Simulation summary

formula & symmetry & system & method & result \\
\hline
tetragonal MnPd3Ga2(110) surface & P4/mmm & 8.9 Å thick & r2SCAN & mean distance to the nearest neighbour 2.595 Å; distance between the film's outermost nuclei 6.978 Å; shortest distance between two atoms 2.523 Å \\
orthorhombic Hf2TaZr3GaBi2 & Amm2 & - & LDA & density of states within about 0.4 eV of the Fermi level 0.627 states/eV per atom \\
rhombohedral GdTlSe2(11-20) surface & R-3m & 4.1 Å thick & LDA+U+SOC & ionization potential 5.4 eV \\
tetragonal CoNi3 & I4/mmm & - & PBEsol+DMFT & largest lasting moment of a d shell in the paramagnet 1.372 μB; largest instantaneous moment of a d shell 1.782 μB; mass enhancement of the quasiparticles 2.890 \\